Compound; Case; Method; Ground-state q_Bader(Hf) [e]; Hf Bader charge variation ΔQ with respect to the perfect lattice [e]
monoclinic HfO2; complex of the oxygen vacancy and a strontium-for-hafnium substitution, charge 0, on the O site with 3 Hf at 2.04 to 2.14 Å, atom: Hf with 6 O at 2.02 to 2.15 Å, 2.3 Å from the defect; r²SCAN; 2.59; -0.06